When SrRh₄Sb₁₂ (#204) is calculated with r2SCAN, the ⟨q_Bader⟩(Sr) is 1.40 e, the ⟨q_Bader⟩(Rh) is -0.61 e and the ⟨q_Bader⟩(Sb) is 0.09 e.

When La₆SbP₂Se₃ (#12) is calculated with r2SCAN+rVV10, the ⟨q_Bader⟩(La) is 1.61 e, the ⟨q_Bader⟩(Sb) is -1.63 e, the ⟨q_Bader⟩(P) is -1.87 e and the ⟨q_Bader⟩(Se) is -1.43 e.

When RbPH (#1) is calculated with r2SCAN+rVV10, the ⟨q_Bader⟩(Rb) is 0.80 e, the ⟨q_Bader⟩(P) is -0.22 e and the ⟨q_Bader⟩(H) is -0.58 e.

We ran r2SCAN on Ag₃Sc(PO₄)₂ (#12) and found that its ⟨q_Bader⟩(Ag) is 0.69 e, its ⟨q_Bader⟩(Sc) is 2.22 e, its ⟨q_Bader⟩(P) is 3.87 e and its ⟨q_Bader⟩(O) is -1.51 e.

We ran r2SCAN+rVV10 on CsNpSe₂ (#194) and found that its ⟨q_Bader⟩(Cs) is 0.77 e, its ⟨q_Bader⟩(Np) is 1.80 e and its ⟨q_Bader⟩(Se) is -1.28 e.

When Ca₂NiIr₂ (#71) is calculated with r2SCAN, the ⟨q_Bader⟩(Ca) is 1.36 e, the ⟨q_Bader⟩(Ni) is -0.31 e and the ⟨q_Bader⟩(Ir) is -1.21 e.

When La₂Au₄ZnSi₃ (#115) is calculated with r2SCAN, the ⟨q_Bader⟩(La) is 1.63 e, the ⟨q_Bader⟩(Au) is -1.13 e, the ⟨q_Bader⟩(Zn) is 0.34 e and the ⟨q_Bader⟩(Si) is 0.30 e.

We ran r2SCAN on Y₃Cu₂Ga (#164) and found that its ⟨q_Bader⟩(Y) is 1.52 e, its ⟨q_Bader⟩(Cu) is -1.42 e and its ⟨q_Bader⟩(Ga) is -1.72 e.

We ran r2SCAN on Ru2MnAl (P4/mmm) and found that its ⟨q_Bader⟩(Ru) is -1.36 e, its ⟨q_Bader⟩(Mn) is 0.72 e and its ⟨q_Bader⟩(Al) is 2.00 e.

When K2GdIrO6 (Fm-3m) is calculated with r2SCAN, the ⟨q_Bader⟩(K) is 0.85 e, the ⟨q_Bader⟩(Gd) is 2.17 e, the ⟨q_Bader⟩(Ir) is 2.49 e and the ⟨q_Bader⟩(O) is -1.06 e.

When MnAu₃Zn (#11) is calculated with r2SCAN, the ⟨q_Bader⟩(Mn) is 1.03 e, the ⟨q_Bader⟩(Au) is -0.54 e and the ⟨q_Bader⟩(Zn) is 0.60 e.

We ran r2SCAN+rVV10 on Ag₂PbRuBr₈ (#10) and found that its ⟨q_Bader⟩(Ag) is 0.54 e, its ⟨q_Bader⟩(Pb) is 1.21 e, its ⟨q_Bader⟩(Ru) is 0.99 e and its ⟨q_Bader⟩(Br) is -0.41 e.

We ran r2SCAN on TaVFe₂Sb₂ (#6) and found that its ⟨q_Bader⟩(Ta) is 1.15 e, its ⟨q_Bader⟩(V) is 1.01 e, its ⟨q_Bader⟩(Fe) is -0.71 e and its ⟨q_Bader⟩(Sb) is -0.37 e.

We ran r2SCAN on Sc8CuTe3 (Pm) and found that its ⟨q_Bader⟩(Sc) is 0.96 e, its ⟨q_Bader⟩(Cu) is -2.60 e and its ⟨q_Bader⟩(Te) is -1.70 e.

When TiFeSb (#62) is calculated with r2SCAN, the ⟨q_Bader⟩(Ti) is 1.22 e, the ⟨q_Bader⟩(Fe) is -0.26 e and the ⟨q_Bader⟩(Sb) is -0.97 e.

We ran r2SCAN on Ba2Mg3In5 (Ibam) and found that its ⟨q_Bader⟩(Ba) is 1.21 e, its ⟨q_Bader⟩(Mg) is 1.29 e and its ⟨q_Bader⟩(In) is -1.26 e.